amorphous zinc gallium indium tin oxide (Ga/(Zn+Ga+In+Sn) = 0.27, In/(Zn+Ga+In+Sn) = 0.23, Sn/(Zn+Ga+In+Sn) = 0.22) | r2SCAN+rVV10 (remark: a learned potential made the glass) | harmonic heat capacity (100 K) 0.187 J/(g K) | harmonic heat capacity (150 K) 0.272 J/(g K) | harmonic heat capacity (200 K) 0.337 J/(g K) | harmonic heat capacity (250 K) 0.385 J/(g K) | harmonic heat capacity (300 K) 0.420 J/(g K) | harmonic heat capacity (400 K) 0.465 J/(g K)
amorphous tantalum aluminum hafnium oxide (Al/(Ta+Al+Hf) = 0.19, Hf/(Ta+Al+Hf) = 0.17) | r2SCAN+rVV10 (remark: a learned potential made the glass) | harmonic heat capacity (100 K) 0.129 J/(g K) | harmonic heat capacity (150 K) 0.193 J/(g K) | harmonic heat capacity (200 K) 0.243 J/(g K) | harmonic heat capacity (250 K) 0.282 J/(g K) | harmonic heat capacity (300 K) 0.312 J/(g K) | harmonic heat capacity (400 K) 0.352 J/(g K)
amorphous Se-Sb-Te (28 at.% Sb and 10 at.% Te, balance Se) | r2SCAN+rVV10 (remark: a learned potential made the glass) | harmonic heat capacity (500 K) 0.257 J/(g K) | harmonic heat capacity (600 K) 0.258 J/(g K)
amorphous Co74B19P7 | r2SCAN (remark: a learned potential made the glass) | harmonic heat capacity (500 K) 0.491 J/(g K) | harmonic heat capacity (600 K) 0.500 J/(g K)
amorphous Te-As (13 at.% As, balance Te) | r2SCAN+rVV10 (remark: a learned potential made the glass) | harmonic heat capacity (100 K) 0.174 J/(g K) | harmonic heat capacity (150 K) 0.190 J/(g K) | harmonic heat capacity (200 K) 0.197 J/(g K) | harmonic heat capacity (250 K) 0.200 J/(g K) | harmonic heat capacity (300 K) 0.202 J/(g K) | harmonic heat capacity (400 K) 0.204 J/(g K)
amorphous silicon lanthanum titanium oxide (La/(Si+La+Ti) = 0.19, Ti/(Si+La+Ti) = 0.14) | r2SCAN+rVV10 (remark: a learned potential made the glass) | harmonic heat capacity (500 K) 0.724 J/(g K) | harmonic heat capacity (600 K) 0.764 J/(g K)
amorphous Ge-S-Sb-Te (31 at.% S, 21 at.% Sb and 13 at.% Te, balance Ge) | r2SCAN+rVV10 (remark: a learned potential made the glass) | harmonic heat capacity (100 K) 0.213 J/(g K) | harmonic heat capacity (150 K) 0.258 J/(g K) | harmonic heat capacity (200 K) 0.281 J/(g K) | harmonic heat capacity (250 K) 0.294 J/(g K) | harmonic heat capacity (300 K) 0.302 J/(g K) | harmonic heat capacity (400 K) 0.310 J/(g K)
amorphous Hf57La43 oxynitride with 39% N | r2SCAN+rVV10 (remark: a learned potential made the glass) | harmonic heat capacity (500 K) 0.308 J/(g K) | harmonic heat capacity (600 K) 0.317 J/(g K)